First-principles data

S5TaV (Pm), pressurized to 2.5 GPa | DFT (PBEsol) | lattice constant a: 4.547 Å | unit-cell parameter b: 4.041 Å | lattice constant c: 7.283 Å | crystallographic density D_x: 4.871 g/cm3 | average nearest-neighbor distance: 2.273 Å | smallest first-neighbour distance of sulfur: 2.198 Å
β-Ge3N4 (P63/m), uniaxial [0001] strain of -2% | DFT (PBE) | lattice constant a: 8.154 Å | lattice constant c: 3.049 Å | crystallographic density D_x: 5.182 g/cm3 | average nearest-neighbor distance: 1.841 Å | smallest first-neighbour distance of nitrogen: 1.839 Å | distance from nitrogen to the furthest atom in its first coordination sphere: 1.862 Å [expt.: unstrained Ge3N4 (phase not stated): density 5.25 g/cm³ (300 K); unstrained Ge3N4 (β, P63/m): a = 8.028, c = 3.077 Å]
Al4CoRh2Ru (P4mm) | DFT (PBEsol) | lattice constant a: 2.942 Å | lattice constant c: 11.73 Å | crystallographic density D_x: 7.744 g/cm3 | average nearest-neighbor distance: 2.527 Å | smallest first-neighbour distance of cobalt: 2.475 Å | distance from cobalt to the furthest atom in its first coordination sphere: 2.519 Å
La4O9Y2 (C2/m), biaxially strained by -0.8% in the (001) plane | DFT (PBE) | lattice constant a: 13.79 Å | unit-cell parameter b: 3.834 Å | lattice constant c: 9.125 Å | crystallographic density D_x: 6.194 g/cm3 | average nearest-neighbor distance: 2.331 Å | smallest first-neighbour distance of lanthanum: 2.342 Å
CuGaS2 (P3m1), biaxially strained by -3% in the (0001) plane | DFT (PBE) | lattice constant a: 3.702 Å | lattice constant c: 6.368 Å | crystallographic density D_x: 4.337 g/cm3 | average nearest-neighbor distance: 2.260 Å | smallest first-neighbour distance of copper: 2.260 Å | distance from copper to the furthest atom in its first coordination sphere: 2.310 Å [expt.: unstrained CuGaS2 (chalcopyrite, I-42d): density 4.35 g/cm³]
AsNbPTa (Imm2), biaxially strained by -1.6% in the (100) plane | DFT (PBEsol) | lattice constant a: 3.392 Å | unit-cell parameter b: 3.350 Å | lattice constant c: 11.26 Å | crystallographic density D_x: 9.857 g/cm3 | average nearest-neighbor distance: 2.529 Å | smallest first-neighbour distance of niobium: 2.503 Å
AuCu9In2 (P3m1) | DFT (PBE) | lattice constant a: 2.857 Å | lattice constant c: 25.16 Å | crystallographic density D_x: 9.323 g/cm3 | average nearest-neighbor distance: 2.619 Å
GeO4Si (I-4) | DFT (PBEsol) | lattice constant a: 4.992 Å | lattice constant c: 7.449 Å | crystallographic density D_x: 2.947 g/cm3 | average nearest-neighbor distance: 1.649 Å
stannite Cu2GeTe4Zn | DFT (r2SCAN) | lattice constant a: 6.025 Å | lattice constant c: 11.99 Å | crystallographic density D_x: 5.919 g/cm3 | average nearest-neighbor distance: 2.580 Å [expt.: a = 5.999 Å (reported as stannite, Cu/Zn disorder likely, X-ray diffraction), density 6.067 g/cm³ (stannite, 300 K, X-ray)]
C5GeSi6 (P3m1) | r²SCAN+rVV10 | lattice constant a: 3.049 Å | lattice constant c: 18.27 Å | crystallographic density D_x: 3.401 g/cm3 | average nearest-neighbor distance: 1.924 Å
cinnabar HgTe, biaxially strained by +1% in the (0001) plane | DFT (PBE) | lattice constant a: 4.803 Å | lattice constant c: 10.39 Å | crystallographic density D_x: 7.875 g/cm3 | average nearest-neighbor distance: 2.732 Å | smallest first-neighbour distance of mercury: 2.732 Å | distance from mercury to the furthest atom in its first coordination sphere: 2.732 Å [expt.: unstrained HgTe (F-43m): density 8.079 g/cm³ (single crystal, 290 K)]
AlB7N8 (Cm), pressurized to 4 GPa | r²SCAN+D3(BJ) | lattice constant a: 12.85 Å | unit-cell parameter b: 2.548 Å | lattice constant c: 8.928 Å | crystallographic density D_x: 2.608 g/cm3 | average nearest-neighbor distance: 1.452 Å | smallest first-neighbour distance of boron: 1.375 Å